First-principles data

- hexagonal Pt$_{2}$SnY [P6$_{3}$/mmc]: r²SCAN unit-cell parameter a 4.529 Å, c lattice constant 9.094 Å, density ρ 12.29 g/cm³, mean nearest-neighbour (NN) spacing 2.802 Å, shortest Y–X distance (X in the first shell) 2.998 Å, longest Y bond length in the first coordination shell 3.081 Å
- tetragonal O$_{2}$Rb$_{5}$RhS [P4/mmm]: r²SCAN Voigt–Reuss–Hill shear modulus 10.80 GPa, aggregate Young's modulus Y (VRH) 28.16 GPa, C11 43.81 GPa, C12 6.99 GPa, C13 13.82 GPa, C33 63.79 GPa